Simulation summary

LiAgO (I4/mmm) was studied in DFT-r2SCAN, where its mass per unit volume equals 5.49 g/cm^3, its formation energy with respect to competing phases equals -6 meV/atom and its cohesion energy equals 3.55 eV atom⁻¹.
Rh3Te8 (R-3) was studied in DFT-PBE, where its total magnetic moment per atom equals 0.00 μB per atom.